DFT results

1. NiAs-type vanadium phosphide: MACE-MPA-0 (machine-learned potential) formation enthalpy -0.82 eV/atom; vs experiment: formation enthalpy -255.2 kJ/mol (298 K)
2. BiMoN3 in P4mm: optB86b-vdW (remark: doubtful: it includes the strain energy of another functional's geometry) formation enthalpy 0.01 eV/atom
3. MoTaSe3Te in #156: MACE-MPA-0 (machine-learned potential) (remark: doubtful: it includes the strain energy of another functional's geometry) formation enthalpy -0.60 eV/atom
4. HfSSe, 2D slab: vdW-DF-C09 (remark: doubtful: it includes the strain energy of another functional's geometry) formation enthalpy -1.51 eV/atom
5. HfNbO4 in #65: PBEsol (remark: doubtful: it includes the strain energy of another functional's geometry) formation enthalpy -2.99 eV/atom
6. Zn4TeSe2S in #111: PW91 formation enthalpy -0.58 eV/atom
7. Ni4CoSi10 in #166: PBEsol formation enthalpy -0.50 eV/atom
8. bismuth oxytelluride (Bi2O2Te) in #160: PW91 (remark: doubtful: it includes the strain energy of another functional's geometry) formation enthalpy -0.63 eV/atom
9. AgNaH2O2 in #28: vdW-DF-cx (remark: doubtful: it includes the strain energy of another functional's geometry) formation enthalpy -0.99 eV/atom
10. Zr2SrBaO6 in #44: MACE-MPA-0+D3(BJ) (machine-learned potential) formation enthalpy -3.47 eV/atom
11. Ta5CrC3N3 in Imm2: PET-OMat-S (machine-learned potential) formation enthalpy -0.61 eV/atom
12. rock-salt thallium iodide: PET-MAD-S 1.6 (machine-learned potential) (remark: doubtful: it includes the strain energy of another functional's geometry) formation enthalpy -0.89 eV/atom; vs experiment: TlI (Cmcm): formation enthalpy -124.2 kJ/mol (298 K)
13. tin nitride (Sn3N4) in #159: PET-OMAD-S (machine-learned potential) formation enthalpy 0.20 eV/atom
14. TlYBr4 in #65: PBEsol formation enthalpy -1.63 eV/atom
15. PbMgO2I2 in #25: LDA (remark: doubtful: it includes the strain energy of another functional's geometry) formation enthalpy -1.41 eV/atom
16. C14 Laves phase Fe2Nb in #194, ferromagnetic order: r²SCAN (remark: doubtful) formation enthalpy -0.03 eV/atom; vs experiment: Fe2Nb (C14, P63/mmc): formation enthalpy -61.4 kJ/mol